{"compound": "splitting of Al(CH₃)I* into AlI* and CH₃* on the Al₃Ta(110) surface with aluminum as the outermost layer", "method": "optB88-vdW//rev-vdW-DF2", "remark": "the same calculation in rev-vdW-DF2 missed its lab check; the saddle has no imaginary mode on a rigid slab; the surface itself rearranges", "activation barrier from the adsorbed reactant [eV]": 0.81}
{"compound": "surface reaction Al(CH₃)₂F_ads → Al(CH₃)₂_ads + F_ads on single-crystal Mo(110)", "method": "RPBE//rev-vdW-DF2", "remark": "a pose with a barely broken bond is lower", "activation barrier from the adsorbed reactant [eV]": 0.58}